First-principles data

* LiCuCo3O8 (C2/m): r2SCAN+U minimum cobalt–oxygen bond distance d_min 1.85 angstrom, minimum copper–oxygen bond distance d_min 1.86 angstrom, minimum lithium–oxygen bond distance d_min 2.11 angstrom
* Zr2VZn (P4/mmm): r2SCAN + SOC μ_orb of V (spins ∥ c) -0.044 μB, μ_orb of V (spins ∥ a) -0.039 μB
* Cs3CrO4 (C2): r2SCAN+U shifted to the HSE06 gap refractive index at 589 nm in a direction 23° from the a axis 1.79, refractive index along the b axis at 589 nm 1.81, principal refractive index at 589 nm (axis inclined 13° to c) 1.82
* ScCoGa (P-62m): r2SCAN ρλ along the worst axis 27.9 ×10⁻¹⁶ Ω m²
* KGaH4 (Pnma): r2SCAN Ga quadrupolar coupling constant C_Q (absolute value) 7.15 MHz, highest nuclear quadrupole resonance frequency of gallium 3.67 MHz
* K3VO2(SO4)2 (P21): r2SCAN B_0 24 GPa
* CuFeTeO6 (P42nm): r2SCAN+U saturation magnetic polarisation J_s 0.37 T
* Ni7Pt3 (C2/m): r2SCAN minimum nickel–platinum bond distance d_min 2.52 angstrom, Ni–Ni nearest-neighbor distance 2.54 angstrom